Formula & Space group & Theory & Calculated minimum direct band gap [eV] \\
\hline
RbEuV$_{2}$O$_{7}$ & R3 & r²SCAN & 0.76 \\
SCl$_{2}$ & P2$_{1}$ & HSE06 & 2.93 \\